- ErPd2Ge [Pnma]: r2SCAN 450 nm reflectance 48 %, 550 nm reflectance 53 %, 633 nm reflectance 54 %, 650 nm reflectance 53 %
- La4SbSeS2 [P2/m]: r²SCAN+rVV10 450 nm reflectance 27 %, 550 nm reflectance 22 %, 633 nm reflectance 15 %, 650 nm reflectance 15 %
- Ca5Mg4Rh4 [I4/m]: r2SCAN 450 nm reflectance 56 %, 550 nm reflectance 57 %, 633 nm reflectance 59 %, 650 nm reflectance 59 %
- BiGe4Te5 [Immm]: r²SCAN+rVV10 450 nm reflectance 82 %, 550 nm reflectance 80 %, 633 nm reflectance 80 %, 650 nm reflectance 80 %
- Co2CrSi [Fm-3m]: r2SCAN 450 nm reflectance 54 %, 550 nm reflectance 46 %, 633 nm reflectance 44 %, 650 nm reflectance 44 %
- DyCuIn [P-62m]: r2SCAN 450 nm reflectance 50 %, 550 nm reflectance 54 %, 633 nm reflectance 52 %, 650 nm reflectance 54 %
- Li4RhH6 [R-3c]: r2SCAN 450 nm reflectance 5 %, 550 nm reflectance 19 %, 633 nm reflectance 77 %, 650 nm reflectance 78 %
- NiRh2Te4 [Fd-3m]: r2SCAN 450 nm reflectance 52 %, 550 nm reflectance 50 %, 633 nm reflectance 54 %, 650 nm reflectance 53 %
- LaRuIn4 [Pmma]: r2SCAN 450 nm reflectance 50 %, 550 nm reflectance 52 %, 633 nm reflectance 56 %, 650 nm reflectance 56 %
- Sr2AuGa3Al4 [P-4m2]: r2SCAN 450 nm reflectance 59 %, 550 nm reflectance 58 %, 633 nm reflectance 55 %, 650 nm reflectance 53 %
- Hf7Zr3 [Immm]: r2SCAN 450 nm reflectance 52 %, 550 nm reflectance 55 %, 633 nm reflectance 55 %, 650 nm reflectance 56 %
- ScNiIrSi3 [I4/mmm]: r2SCAN 450 nm reflectance 47 %, 550 nm reflectance 47 %, 633 nm reflectance 46 %, 650 nm reflectance 47 %